O interstitial near the o-Hf0.5Zr0.5O2(100)/a-SiO2 interface, 3.0 Å into the orthorhombic Hf0.5Zr0.5O2 from interface 2, bonded to 1 Hf + 2 Zr at charge +1, bonded to 1 Hf + 2 Zr at charge -2 / DFT-HSE06 (remark: one site in one model; a metastable level; the defect moves or rebonds away from this site; its depth differs with its charge; this method missed its lab check; includes rebonding) / vertical transition level εv(-1 → 0) above the orthorhombic Hf0.5Zr0.5O2 valence band maximum 0.07 eV / Franck-Condon relaxation energy in charge state 0 after the vertical transition from -1 2.99 eV / mass-weighted displacement ΔQ between charge states 0 and -1 18.9 amu^½ Å
H interstitial near the o-Hf0.5Zr0.5O2(100)/a-Al2O3 interface, 5.4 Å into the amorphous Al2O3 from interface 2, bonded to 1 O at charge +1, bonded to 2 Al at charge -1 / DFT-HSE06 (remark: one site in one model; a metastable level; its depth differs with its charge; this method missed its lab check; includes rebonding) / vertical transition level εv(0 → -1) above the orthorhombic Hf0.5Zr0.5O2 valence band maximum 5.20 eV / Franck-Condon relaxation energy in charge state -1 after the vertical transition from 0 2.91 eV / vertical transition level εv(-1 → 0) above the orthorhombic Hf0.5Zr0.5O2 valence band maximum 0.10 eV / Franck-Condon relaxation energy in charge state 0 after the vertical transition from -1 2.18 eV / mass-weighted displacement ΔQ between charge states 0 and -1 9.5 amu^½ Å